Computed values

| compound | system | method | remark | ⁷¹Ga quadrupolar coupling constant C_Q [MHz] | ηQ |
|---|---|---|---|---|---|
| a-InGaZnO4 (cooling rate 270 K/ps) | Ga atom (neighbours O at 1.81, 1.82, 1.82 and 1.92 Å; nearest metal Zn at 2.89 Å; 2.36 Å from the defect) at interstitial H (charge +1; as a hydroxyl; nearest metals Ga at 2.4 Å, Zn at 2.6 Å, Ga at 2.6 Å, In at 2.7 Å and In at 2.7 Å) | r2SCAN | such values missed their lab check; a learned potential made the glass | 25.6 | 0.48 |